DFT results

MACE-MPA-0 (machine-learned potential) run on spinel cadmium indium sulfide finished: formation energy = -0.61 eV/atom
PBE run on ordered CdS0.5Se0.5 (space group No. 160), neutral Se vacancy (V(Se)), 28-atom cell, μi = μi(pure element) finished: formation energy = 2.41 eV
RPBE+D3 run on Cu2NF (space group P-4m2), O substituting for F, 12.5% O finished: density of states within about 0.4 eV of the Fermi level = 0.376 states/eV per atom
PET-OMAD-S (machine-learned potential) run on ordered CdS0.25Se0.75 (010) (space group No. 8), 10.6 Å thin film finished: surface energy = 0.31 J/m2
PBE run on ordered Hf0.5Ti0.5Si2 (space group No. 12) finished: density of states within about 0.4 eV of the Fermi level = 0.267 states/eV per atom
PBE run on Y2BiO2 (space group I4/mmm), (100) surface, 7.8 Å film finished: mean distance to the nearest neighbour = 2.371 Å, distance between the film's outermost nuclei = 5.916 Å, shortest distance between two atoms = 2.122 Å
PBEsol run on perovskite potassium magnesium trifluoride, substitutional Bi impurity at the Mg site (Bi(Mg)), 25% Bi doping finished: calculated widest gap near the Fermi level = 3.825 eV, calculated gap between filled and empty levels = 0.479 eV
RPBE run on CuLiO (110) (space group No. 139), 18.1 Å thin film finished: calculated smallest direct gap = 1.688 eV
PBE run on ordered Zr0.5Ti0.5Si2 (110) (space group No. 22), 6.4 Å thin film finished: work function = 3.97 eV
PBEsol run on Al3Bi2GaPSb (space group No. 8) finished: mean distance from Ga to its 4 nearest neighbours = 2.626 Å, mean distance from Al to its 4 nearest neighbours = 2.632 Å
PBEsol run on C4MoZr3 (010) (space group No. 12), 4.9 Å thin film finished: mean distance to the nearest neighbour = 2.143 Å, distance between the film's outermost nuclei = 3.347 Å, shortest distance between two atoms = 2.008 Å
PBE0@PBE run on CdMg9O12Zn2 (space group No. 12) finished: calculated band gap = 5.15 eV